DFT results

We ran transition-state theory on rev-vdW-DF2//r2SCAN+rVV10 (no better than guessing on published processes) on the initial uptake of (diisopropylamino)silane after the inhibitor aniline (100 Pa; a full layer wherever it stays) on bare W(110) versus amorphous SiO2 with 4.1 OH per nm² (precursor at 10 Pa) (remark: this method missed its lab check on sticking probabilities; first steps on ideal surfaces, not a film's selectivity; one patch of a glass that a learned potential made; the reference surface relaxed to a lower form; the slab has a lower form; this approach missed its lab check on selectivity; uptake on W(110) may be too high) and found that its orders of magnitude by which uptake on W(110) is faster than on SiO2 at 150 °C is 0.1, its orders of magnitude by which uptake on W(110) is faster than on SiO2 at 250 °C is 1.0 and its orders of magnitude by which uptake on W(110) is faster than on SiO2 at 350 °C is 1.9.